First-principles data

r2SCAN+rVV10 run on a bilayer of ZrSSe (Se-Zr-S from the bottom) on SnS2 with its upper layer shifted 7/12 of the cell's long diagonal from AbC CbA stacking, sites lettered from the bottom, anions in capitals, strained to a common lattice, AbC AcB is at 1/3 (remark: not checked against measurements) finished: ΔE vs. AbC AcB stacking = 0.60 meV per unit cell, vertical separation between the closest atomic planes of neighboring layers = 3.148 Å, electrostatic potential step Δφ across the slab (vacuum above minus below) = 3.0 mV
LDA run on bilayer of PtSSe (S-Pt-Se from the bottom) in AbC CbA stacking, stacking listed bottom to top, anions in uppercase (remark: not checked against measurements) finished: ΔE vs. AbC AcB stacking = 120.43 meV per unit cell, vertical separation between the closest atomic planes of neighboring layers = 3.658 Å, electrostatic potential step Δφ across the slab (vacuum above minus below) = 1241.4 mV
optB86b-vdW run on bilayer of SnSSe (Se-Sn-S from the bottom) on ZrSe2 in AbC BaC stacking, site letters run upward, cations lowercase and anions uppercase, layers constrained to equal in-plane lattice constants (remark: not checked against measurements; sensitive to the choice of valence shells) finished: ΔE vs. AbC AcB stacking = 18.90 meV per unit cell, vertical separation between the closest atomic planes of neighboring layers = 3.114 Å
r2SCAN+rVV10 run on antiparallel CaI2 bilayer at a fractional shift of 5/12 along the long cell diagonal from AbC CbA stacking (upper layer shifted), sites lettered from the bottom, anions in capitals, AbC AcB is at 1/3 (remark: not checked against measurements) finished: ΔE vs. AbC AcB stacking = 9.23 meV per unit cell, vertical separation between the closest atomic planes of neighboring layers = 3.563 Å, electrostatic potential step Δφ across the slab (vacuum above minus below) = -5.2 mV
optB86b-vdW run on an antiparallel bilayer of CdI2-type PbBr2 in AbC CbA stacking, sites lettered from the bottom, anions in capitals (remark: not checked against measurements; sensitive to the choice of valence shells) finished: ΔE vs. AbC AcB stacking = 86.11 meV per unit cell, vertical separation between the closest atomic planes of neighboring layers = 3.774 Å
r2SCAN+rVV10 run on bilayer of SnSSe (Se-Sn-S from the bottom) on SnS2 in AbC BaC stacking, site letters run upward, cations lowercase and anions uppercase, layers constrained to equal in-plane lattice constants (remark: not checked against measurements) finished: ΔE vs. AbC AcB stacking = 0.69 meV per unit cell, vertical separation between the closest atomic planes of neighboring layers = 3.136 Å, electrostatic potential step Δφ across the slab (vacuum above minus below) = -258.7 mV, interlayer shear mode frequency in the rigid-layer approximation = 17.2 1/cm, out-of-plane rigid-layer mode frequency = 30.5 1/cm, electron transfer from the bottom layer to the top layer = -1.63 ×10¹² cm⁻²
r2SCAN+rVV10 run on ZrSSe (S-Zr-Se from the bottom) on ZrSe2 bilayer with the ZrSe2 layer on AbC and the ZrSSe layer on CbA sites, site letters run upward, cations lowercase and anions uppercase, layers constrained to equal in-plane lattice constants (remark: not checked against measurements) finished: ΔE vs. AbC AcB stacking = 64.97 meV per unit cell, vertical separation between the closest atomic planes of neighboring layers = 3.624 Å, electrostatic potential step Δφ across the slab (vacuum above minus below) = -92.7 mV